{"formula": "rocksalt lead telluride (001) surface", "case": "6.4 Å thick film", "xc": "HSE06@PBE", "computed smallest valence-to-conduction band gap at the same k-point [eV]": 1.514, "experiment": "bulk PbTe (rocksalt, Fm-3m): smallest direct gap = 0.32 eV (300 K, direct)"}